DFT results

We ran DFT (r2SCAN) on Hf1 O7 Sr3 Zr1 (space group I4mm) and found that its formation energy from the elements is -3.6 eV per atom.

When Ga3 Nb2 (space group P-1) is calculated with DFT (PBEsol) (remark: doubtful: it relaxed to a cell whose proportions differ from the given one's by over 8%), the formation energy from the elements is -0.3 eV per atom.

We ran hybrid DFT (HSE06) on Hg1 S1 Se1 Zn1 (space group Cm) and found that its formation energy from the elements is -0.6 eV per atom.

We ran PET-OMat-S (machine-learned potential) on B2 Fe5 Hf1 (space group Immm) and found that its formation energy from the elements is -0.3 eV per atom.

We ran DFT (PBEsol) on C4 Si3 Ti1 (space group Amm2) and found that its formation energy from the elements is -0.1 eV per atom.

When Br6 Cs1 Tc1 (space group R-3m) is calculated with PET-MAD-S 1.6 (machine-learned potential), the formation energy from the elements is -0.9 eV per atom.

We ran SevenNet-0 (machine-learned potential) on B2 Mo1 V1 (space group Amm2) and found that its formation energy from the elements is -0.7 eV per atom.

When Bi1 P1 Sr2 Zn1 (space group Cmc2<sub>1</sub>) is calculated with DFT (r2SCAN), the formation energy from the elements is -1.0 eV per atom.

When Ge1 N2 V3 (space group P6<sub>3</sub>/mmc) is calculated with MACE-MPA-0 (machine-learned potential), the formation energy from the elements is -0.8 eV per atom.

We ran DFT (r2SCAN) on Zr2WHf2C5 (space group R-3m) and found that its formation energy from the elements is -0.9 eV per atom.

When S4 W1 Zn1 (space group P2/c) is calculated with DFT (r2SCAN), the formation energy from the elements is -0.5 eV per atom.

We ran rev-vdW-DF2 on Ge1 S3 Sn1 (space group P2<sub>1</sub>/c) and found that its formation energy from the elements is -0.5 eV per atom.

We ran RPA@r2SCAN on Cl1 Se2 (space group C2/m) (remark: doubtful: it includes the strain energy of another functional's geometry) and found that its formation energy from the elements is -0.1 eV per atom.

When BiGaAs2 (space group R3m) is calculated with mBEEF (remark: doubtful: it includes the strain energy of another functional's geometry), the formation energy from the elements is 0.1 eV per atom.

We ran PET-MAD-S 1.6 (machine-learned potential) on Bi1 Sb1 Sn2 Te5 (space group P1) and found that its formation energy from the elements is -0.2 eV per atom.

We ran r2SCAN+D3(BJ) on C10H9IN2O (space group P-1) and found that its formation energy from the elements is -0.1 eV per atom.